monoclinic La3YPd4O10 (Pm, #6) by PBEsol → bulk elastic modulus 147 GPa
hexagonal Sc3Cu2Sn3 (P-62m, #189) by PET-OMat-S (machine-learned potential) → bulk elastic modulus 73 GPa
CuAgB2Se4 (P-1) by PBEsol → bulk elastic modulus 34 GPa
rhombohedral Ca2Zn3O5 (R-3m, #166) by rigid-ion Morse (force field) → bulk elastic modulus 149 GPa
YInSi2O7 (C2) by SevenNet-0+D3(BJ) (machine-learned potential) → bulk elastic modulus 140 GPa
AgScSnS4 (Imma) by PET-OMAD-S (machine-learned potential) → bulk elastic modulus 71 GPa
Mn3Fe2 (P4/mmm) by PET-OMat-S (machine-learned potential) → bulk elastic modulus 190 GPa
monoclinic ordered BCl1.5I1.5 (Pm, #6) by rVV10 → bulk elastic modulus 9 GPa
InAl3P2Sb2 (Cmm2) by PET-MAD-S 1.6 (machine-learned potential) → bulk elastic modulus 61 GPa
Mg4CuAg2 (R-3m) by PBEsol → bulk elastic modulus 59 GPa
hexagonal Fe3GaSb2 (P6/mmm, #191) by PBEsol → bulk elastic modulus 130 GPa
tetragonal ordered Ga0.2Al0.8P (I-4m2, #119) by r²SCAN → bulk elastic modulus 91 GPa
Ba2Sr7CaMg2 (I4mm) by MACE-MPA-0 (machine-learned potential) → bulk elastic modulus 14 GPa
cubic YSn3As4 (Pm-3m, #221) by PET-OMAD-S (machine-learned potential) → bulk elastic modulus 71 GPa
MgZnPbSnS4 (P2/m) by MACE-MPA-0 (machine-learned potential) → bulk elastic modulus 66 GPa
hexagonal NiSnO2 (P63/mmc, #194) by PET-OMat-S (machine-learned potential) (remark: not the ground state) → bulk elastic modulus 120 GPa
hexagonal Ti4GeSiC2 (P-6m2, #187) by PBEsol → bulk elastic modulus 173 GPa
hexagonal CdV4GaC2 (P-6m2, #187) by PBEsol → bulk elastic modulus 174 GPa
tetragonal NbAg4 (I4/m, #87) by HSE06 → bulk elastic modulus 119 GPa
triclinic Mg2Hg4Se3S3 (P1, #1) by PET-OMat-S (machine-learned potential) → bulk elastic modulus 47 GPa
orthorhombic Nb5Pd (Cmmm, #65) by PBEsol → bulk elastic modulus 193 GPa
orthorhombic BeZn4S4Se (Imm2, #44) by PET-OMat-S (machine-learned potential) → bulk elastic modulus 70 GPa
orthorhombic CsCuClI (Cmcm, #63) by MACE-MPA-0 (machine-learned potential) → bulk elastic modulus 13 GPa
rhombohedral Ag3Si2 (R-3m, #166) by SevenNet-l3i5 (machine-learned potential) → bulk elastic modulus 84 GPa
tetragonal CoIrPt8 (P4/m, #83) by SevenNet-0 (machine-learned potential) → bulk elastic modulus 230 GPa
Cd3Al2Se6 (R3) by PBEsol → bulk elastic modulus 35 GPa
tetragonal SrAuGe3 (I4mm, #107) by PET-OMAD-S (machine-learned potential) → bulk elastic modulus 70 GPa
rhombohedral Ge9Sn5 (R3m, #160) by PBEsol → bulk elastic modulus 55 GPa
orthorhombic Sr2PtO4 (Cmmm, #65) by MACE-MPA-0 (machine-learned potential) → bulk elastic modulus 83 GPa
monoclinic AlIn3PAsSb2 (Cm, #8) by PBEsol → bulk elastic modulus 52 GPa
tetragonal ZnRh2Pt (I4/mmm, #139) by PBEsol → bulk elastic modulus 244 GPa
Y2Pt3RhAl2 (P3m1) by PET-OMat-S (machine-learned potential) → bulk elastic modulus 121 GPa